Compound; Space group; System; Functional; Result
hexagonal Zr6FeTe2; P-62m; +3% (0001) biaxial strain, out-of-plane dimension fixed; vdW-DF-C09; density of states within about 0.2 eV of the Fermi energy 0.778 states/eV per atom
monoclinic CuTe2I; P21/c; -; LDA; CBM effective mass 0.46 mₑ